Calculations on Rb2YBiS4 (space group P2/m) with HSE06+D3 yield a formation energy of -1.55 eV per atom. With r2SCAN+rVV10, we obtain for tetragonal Cs2F9Tl3Zn2 (space group #139) a formation energy of -2.45 eV per atom. With r2SCAN, we obtain for monoclinic CoCrO4Ra (space group #9) a formation energy of -2.14 eV per atom. Calculations on orthorhombic CdGa2Zr4 (space group #65) with r2SCAN yield a formation energy of -0.42 eV per atom.